TiMo2Ga (Ama2)
functional: DFT-r2SCAN
electric field gradient (EFG) Vzz at titanium nuclei: 0.49 ×10²¹ V/m²
η of the EFG at Ti: 0.49
absolute value of eQV_zz/h at the titanium nucleus: 2.92 MHz
maximum titanium nuclear quadrupole resonance (NQR) frequency: 0.610 MHz
electric field gradient (EFG) Vzz at gallium nuclei: -0.49 ×10²¹ V/m²
η of the EFG at Ga: 0.23

tetragonal Ga₂Nb₃ (P4/mbm)
functional: DFT-r2SCAN
electric field gradient (EFG) Vzz at gallium nuclei: -3.00 ×10²¹ V/m²
η of the EFG at Ga: 0.31
absolute value of eQV_zz/h at the gallium nucleus: 12.4 MHz
maximum gallium nuclear quadrupole resonance (NQR) frequency: 6.31 MHz

trigonal AlTbTeO₆ (P312)
functional: DFT-r2SCAN
electric field gradient (EFG) Vzz at aluminum nuclei: 0.42 ×10²¹ V/m²
η of the EFG at Al: 0.00
absolute value of eQV_zz/h at the aluminum nucleus: 1.50 MHz
maximum aluminum nuclear quadrupole resonance (NQR) frequency: 0.449 MHz
electric field gradient (EFG) Vzz at tellurium nuclei: 2.36 ×10²¹ V/m²
η of the EFG at Te: 0.00

rhombohedral Au₇SrBa₁₂ (R3̄)
functional: DFT-r2SCAN
electric field gradient (EFG) Vzz at strontium nuclei: -0.63 ×10²¹ V/m²
η of the EFG at Sr: 0.00
absolute value of eQV_zz/h at the strontium nucleus: 4.66 MHz
maximum strontium nuclear quadrupole resonance (NQR) frequency: 0.777 MHz

La4AuAl12 (Im-3m)
functional: DFT-r2SCAN
electric field gradient (EFG) Vzz at lanthanum nuclei: 7.51 ×10²¹ V/m²
η of the EFG at La: 0.00
absolute value of eQV_zz/h at the lanthanum nucleus: 37.4 MHz
maximum lanthanum nuclear quadrupole resonance (NQR) frequency: 8.02 MHz
electric field gradient (EFG) Vzz at gold nuclei: 0.00 ×10²¹ V/m²

monoclinic Dy₄B₄O₁₁F₂ (C2/c)
functional: DFT-r2SCAN
electric field gradient (EFG) Vzz at fluorine nuclei: -2.79 ×10²¹ V/m²
η of the EFG at F: 0.59

KMnF3 (Imma)
functional: r2SCAN+U
electric field gradient (EFG) Vzz at potassium nuclei: -0.57 ×10²¹ V/m²
η of the EFG at K: 0.32
absolute value of eQV_zz/h at the potassium nucleus: 0.834 MHz
maximum potassium nuclear quadrupole resonance (NQR) frequency: 0.424 MHz
electric field gradient (EFG) Vzz at manganese nuclei: 0.30 ×10²¹ V/m²
η of the EFG at Mn: 0.42

monoclinic NpInI₄ (C2/c)
functional: r2SCAN+rVV10
electric field gradient (EFG) Vzz at indium nuclei: 2.81 ×10²¹ V/m²
η of the EFG at In: 0.58
absolute value of eQV_zz/h at the indium nucleus: 52.5 MHz
maximum indium nuclear quadrupole resonance (NQR) frequency: 8.50 MHz